Computed values

amorphous SiO₂ with 4.1 OH/nm², reaction Ru(acac)2(CO)2 → Ru(acac)2(CO)* + CO (Ru(acac)2(CO)2 = bis(acetylacetonato)dicarbonylruthenium) at a full inhibitor layer of acetic acid (bound by AcOH + OH* → C2H3O2* + H2O; 3.4 per nm²), less one molecule per cell,, cell footprint 1.45 nm², gas pressure set to 10 Pa / transition-state theory on ωB97M-V//r2SCAN+rVV10 (remark: not checked against measurements; one patch of a glass that a learned potential made; the slab has a lower form; with estimated vibrations) / log10 of the rate constant of the reaction from the adsorbed state in s⁻¹ (250 °C): -5.2
amorphous HfO₂ with 6.7 OH/nm², reaction [C4H9S]* + HfI4 → I* + [C4H9S]HfI3 at a full inhibitor layer of butanethiol (bound by BuSH + OH* → C4H9S* + H2O; 3.3 per nm²), less one molecule per cell,, cell footprint 1.19 nm², gas pressure set to 10 Pa / transition-state theory on rev-vdW-DF2//r2SCAN+rVV10 (remark: not checked against measurements; from a constrained structure, not a true saddle; one patch of a glass that a learned potential made; with estimated vibrations) / log10 of the rate constant of the reaction from the adsorbed state in s⁻¹ (250 °C): 11.3
amorphous Si₃N₄ film surface with NH₂ and NH site densities of 4.3 and 4.3 nm⁻², respectively, reaction [C5HF6O2]* + MoO2Cl2 → Cl* + [C5HF6O2]MoO2Cl at a full inhibitor layer of hexafluoroacetylacetone (enol) (bound by Hhfac + NH2* → C5HO2F6* + NH3; 1.7 per nm²), less one molecule per cell,, cell footprint 1.16 nm², gas pressure set to 10 Pa / transition-state theory on rev-vdW-DF2//r2SCAN+rVV10 (remark: not checked against measurements; its edge-sharing tetrahedra may be unusually reactive; one patch of a glass that a learned potential made; the slab has a lower form; with estimated vibrations) / log10 of the rate constant of the reaction from the adsorbed state in s⁻¹ (400 °C): -4.3
amorphous Al₂O₃ with 7.2 OH/nm², reaction MeSH → SMe* + H* (by S-H scission; MeSH = methanethiol), cell footprint 1.11 nm², gas pressure set to 10 Pa / transition-state theory on rev-vdW-DF2//r2SCAN+rVV10 (remark: this method missed its lab check on sticking probabilities; one patch of a glass that a learned potential made; the slab has a lower form; with estimated vibrations) / log10 of the rate constant of the reaction from the adsorbed state in s⁻¹ (250 °C): 6.5
pristine Ru(0001), reaction Hf(OtBu)4 → Hf(OtBu)3* + OtBu* (Hf(OtBu)4 = tetrakis(tert-butoxo)hafnium) at a full inhibitor layer of acetic acid (bound by AcOH → C2H3O2* + ½ H2; 7.6 per nm²), cell footprint 1.57 nm², gas pressure set to 10 Pa / transition-state theory on optB88-vdW//r2SCAN+rVV10 (remark: not checked against measurements; a surface atom is drawn up, over an unknown barrier; from a constrained structure, not a true saddle; the inhibitors move aside, over an unknown barrier; with estimated vibrations) / log10 of the rate constant of the reaction from the adsorbed state in s⁻¹ (250 °C): -57.1